First-principles data

HSE06 run on Al2SiCN2 (space group R3m, No. 160) finished: calculated smallest valence-to-conduction band separation at the same k-point = 4.12 eV